Calculated properties

[In(H$_{2}$PO$_{4}$)(H$_{2}$O)$_{5}$]²⁺ dissolved in water (octahedral, singlet, ligand bound by 1 phosphoryl O, protonated at phosphoryl O ×2; ligand, in any protonation state: phosphate) was studied in ωB97M-V/SMD//B3LYP-D4 with no outer waters, where its Wiberg bond order from In to the ligand's phosphoryl O equals 0.42, its lowest In–OH2 Wiberg bond index equals 0.31 and its largest In–O(water) Wiberg bond index equals 0.33.